Calculated properties

| crystal | space group | theory | remark | formation energy [eV per atom] | observed |
|---|---|---|---|---|---|
| SnO2 | C2/m | DFT-HSE06 | - | -1.62 | SnO2 (rutile, P42/mnm): formation enthalpy -138.8 kcal/mol |
| In3GaAl2As2Sb4 | P1 | DFT-PBEsol | - | -0.14 | - |
| orthorhombic Pd₅SnTeSe | No. 65 | MS-PBEl | doubtful: it includes the strain energy of another functional's geometry | -0.46 | - |
| orthorhombic Cu₂Pt₂NiAl₅ | No. 38 | DFT-r2SCAN | - | -0.62 | - |
| Ru2CoNi2Al5 | P4/mmm | DFT-PBEsol | - | -0.65 | - |
| monoclinic Na₂HOBr | No. 11 | MACE-MPA-0+D3(BJ) (machine-learned potential) | - | -1.67 | - |
| rhombohedral KNaSr₂Br₆ | No. 146 | DFT-PBEsol | - | -2.06 | - |
| orthorhombic Hf₃ZrTi₂Ge₃ | No. 38 | DFT-PBEsol | - | -0.72 | - |
| monoclinic Ga₆Al₂AsSb₇ | No. 8 | DFT-r2SCAN | - | -0.25 | - |
| LaScCu4 | P6/mmm | r²SCAN+rVV10 | - | -0.20 | - |
| triclinic CsTiSeS₂ | No. 2 | DFT-PBEsol | - | -1.26 | - |
| orthorhombic BeCd₂SeTe₂ | No. 44 | DFT-HSE06 | - | -0.55 | - |